When bilayer MoSSe with the Se–Se interface (S–Mo–Se/Se–Mo–S) and AbA BcB stacking (under a vertical pressure of 8 GPa, sites lettered from the bottom, anions in capitals) is calculated with rev-vdW-DF2 (remark: not checked against measurements), the electrostatic potential jump from the vacuum below to the vacuum above is -106.0 mV, the rigid-layer shear mode frequency is 37.2 1/cm, the layer-breathing phonon frequency with the layers treated as rigid is 64.0 1/cm, the ΔE_VB at K (two highest valence bands) is 140 meV and the interlayer electrostatic potential difference (top minus bottom, averaged over each layer's atoms) is -98.5 mV. When a 180°-rotated stack of monolayer CdCl₂ on monolayer ZrSe₂ with AbC CbA registry (sites lettered from the bottom, anions in capitals, strained to a common lattice) is calculated with HSE06-D3(BJ) on r²SCAN+rVV10 geometries (remark: not checked against measurements), the electrostatic potential jump from the vacuum below to the vacuum above is 69.9 mV. We ran optB86b-vdW on a bilayer of GaSe-type GaInSe2 (Se-In-Ga-Se from the bottom) on ZrSe2 in AbC AccA stacking (sites lettered from the bottom, anions in capitals, strained to a common lattice) (remark: not checked against measurements) and found that its electrostatic potential jump from the vacuum below to the vacuum above is 308.6 mV, its rigid-layer shear mode frequency is 14.2 1/cm and its layer-breathing phonon frequency with the layers treated as rigid is 28.8 1/cm. We ran rev-vdW-DF2 on an antiparallel bilayer of H-WTe2 on ZrS2 midway between AbC AcA and AbC BaB stacking (sites lettered from the bottom, anions in capitals, strained to a common lattice) (remark: not checked against measurements; rough, as the gap is nearly or fully closed) and found that its electrostatic potential jump from the vacuum below to the vacuum above is 586.1 mV. When a vdW heterobilayer (top layer CdCl₂, bottom layer HfSe₂, 0° twist, AbC AbC stacking) (sites lettered from the bottom, anions in capitals, strained to a common lattice) is calculated with rev-vdW-DF2 (remark: not checked against measurements), the electrostatic potential jump from the vacuum below to the vacuum above is 55.4 mV, the rigid-layer shear mode frequency is 15.2 1/cm and the layer-breathing phonon frequency with the layers treated as rigid is 29.3 1/cm. When a bilayer of PtSSe (Se-Pt-S from the bottom) on HfS₂ in AbC CaB stacking (sites lettered from the bottom, anions in capitals, strained to a common lattice) is calculated with optB86b-vdW (remark: not checked against measurements), the electrostatic potential jump from the vacuum below to the vacuum above is -607.9 mV. We ran HSE06-D3(BJ) on r²SCAN+rVV10 geometries on a bilayer of GaSe-type Ga2SSe (Se-Ga-Ga-S from the bottom) on ZrS2 in AbC CaaC stacking (sites lettered from the bottom, anions in capitals, strained to a common lattice) (remark: not checked against measurements) and found that its electrostatic potential jump from the vacuum below to the vacuum above is -126.1 mV. We ran HSE06-D3(BJ) on r²SCAN+rVV10 geometries on a bilayer of ZrSSe (Se-Zr-S from the bottom) on ZrS2 in AbC BaC stacking (sites lettered from the bottom, anions in capitals, strained to a common lattice) (remark: not checked against measurements) and found that its electrostatic potential jump from the vacuum below to the vacuum above is -1.6 mV.